When half-Heusler NiSnTi is calculated with rev-vdW-DF2, the c33 is 228 GPa, the c44 is 67.0 GPa and the c66 is 67.0 GPa.
We ran vdW-DF-cx on Al2Ca3O12Si3 garnet and found that its c33 is 309 GPa, its c44 is 97.5 GPa and its c66 is 97.5 GPa. Experimentally, it has a C44 of 104.6 GPa (grossular, garnet, single crystal, 298 K, 99 mol% grossular).
We ran MS2 on rock salt CZr (space group Fm-3m, cubic) and found that its c33 is 494 GPa, its c44 is 161 GPa and its c66 is 161 GPa. In the lab, it shows a C44 of 159.3 GPa (rock salt, single crystal).
When sillenite Bi12O20Si is calculated with r2SCAN meta-GGA, the c33 is 129 GPa, the c44 is 22.6 GPa and the c66 is 22.6 GPa. In experiments on Bi12O20Si (I23), the C44 is 24.7 GPa (cubic, single crystal, 298 K).